Computed values

Task: estimate the r²SCAN result for an ordered alloy with Mg on 1 of 16 Ge sites in Ge in Fd-3m (neutral Ge15Mg cell of symmetry F-43m, in shear on (111) along [11-2], other stresses relaxed).
Answer: Cauchy shear stress at 1.4% shear strain 0.36 GPa, Cauchy shear stress at 3.5% shear strain 0.87 GPa, Cauchy shear stress at 7% shear strain 1.74 GPa, Cauchy shear stress at 10.5% shear strain 2.59 GPa, Cauchy shear stress at 14% shear strain 3.34 GPa and Cauchy shear stress at 17.5% shear strain 3.97 GPa

Q: What does r²SCAN give for cubic GaAs in F-43m (sheared along [1-10] on (110), cell otherwise free to relax)?
A: The Cauchy shear stress at 1.4% shear strain is 0.46 GPa, the Cauchy shear stress at 3.5% shear strain is 1.16 GPa, the Cauchy shear stress at 7% shear strain is 2.29 GPa, the Cauchy shear stress at 10.5% shear strain is 3.35 GPa, the Cauchy shear stress at 14% shear strain is 4.32 GPa and the Cauchy shear stress at 17.5% shear strain is 5.17 GPa.